Calculated properties

When V3Mn4Ga in Pmmm is calculated with rVV10 (remark: doubtful), the formation enthalpy is -0.24 eV atom⁻¹.

We ran WC on Mo2VSi2 in P4/mbm (remark: doubtful: it includes the strain energy of another functional's geometry) and found that its formation enthalpy is -0.36 eV atom⁻¹.

We ran PBEsol+D3(BJ) on InGaS2 in P3m1 (remark: doubtful: it includes the strain energy of another functional's geometry) and found that its formation enthalpy is -0.63 eV atom⁻¹.

When Au5Zn4Ge in P4/mmm is calculated with WC (remark: doubtful: it includes the strain energy of another functional's geometry), the formation enthalpy is -0.14 eV atom⁻¹.

When NaHgPbSb in F-43m is calculated with vdW-DF3-opt2, the formation enthalpy is -0.19 eV atom⁻¹.

When Fe3Ni in R-3m is calculated with r2SCAN, the formation enthalpy is -0.04 eV atom⁻¹.

When Pb2ZnTe3 in Immm is calculated with PBEsol, the formation enthalpy is -0.25 eV atom⁻¹.

We ran PBEsol on Pb3Nb2HfO9 in P-3m1 and found that its formation enthalpy is -2.20 eV atom⁻¹.

We ran AM05 on Mn2AlGaGe2 in Imma (FM) (remark: doubtful: it includes the strain energy of another functional's geometry) and found that its formation enthalpy is -0.19 eV atom⁻¹.

We ran RPA@r²SCAN on SrGeF6 in R-3m and found that its formation enthalpy is -3.25 eV atom⁻¹.

We ran PBEsol on SnMg2F6 in P-62m and found that its formation enthalpy is -2.98 eV atom⁻¹.

We ran PET-OMat-S (machine-learned potential) on TiNbSb in I4mm and found that its formation enthalpy is -0.30 eV atom⁻¹.

We ran r²SCAN+rVV10 on HfSn2SSe5 in P3m1 and found that its formation enthalpy is -0.86 eV atom⁻¹.

When Sr2Zr3O8 in C2/m is calculated with PBEsol, the formation enthalpy is -3.40 eV atom⁻¹.

When Ca3As2 in P63/mmc is calculated with HSE06, the formation enthalpy is -1.18 eV atom⁻¹.

We ran PBEsol on La2Ni4Al3Si in P-4m2 and found that its formation enthalpy is -0.58 eV atom⁻¹.

We ran PBEsol on Sn3Ti3CoSeS in P-6 and found that its formation enthalpy is -0.35 eV atom⁻¹.

When Li8Cu in I4/mmm is calculated with r2SCAN, the formation enthalpy is 0.03 eV atom⁻¹.

We ran r2SCAN on Fe3Co2Pd in P-3m1 and found that its formation enthalpy is -0.09 eV atom⁻¹.

When ErOs2 in Fd-3m is calculated with PBEsol, the formation enthalpy is -0.20 eV atom⁻¹.

When Pb2HgSnS4 in R-3m is calculated with r2SCAN, the formation enthalpy is -0.46 eV atom⁻¹.

When YbH4As2 in I41/amd is calculated with PBEsol, the formation enthalpy is -0.20 eV atom⁻¹.

When Ge3C2 in I-4m2 is calculated with PBEsol, the formation enthalpy is 0.76 eV atom⁻¹.

When CaH2F4 in Fddd is calculated with PBEsol, the formation enthalpy is -2.69 eV atom⁻¹.